{"formula": "CaNiP2O7", "sg": "#2", "xc": "r²SCAN+U", "heat capacity per unit mass at constant volume and 298 K [kJ/(kg K)]": 0.661}
{"formula": "Na2Gd2MgSi4O12F2", "sg": "#14", "xc": "DFT (r2SCAN)", "average on-site force constant of Na [N/m]": 40, "average on-site force constant of Gd [N/m]": 248, "average on-site force constant of Mg [N/m]": 194, "average on-site force constant of Si [N/m]": 740, "average on-site force constant of O [N/m]": 318, "average on-site force constant of F [N/m]": 108}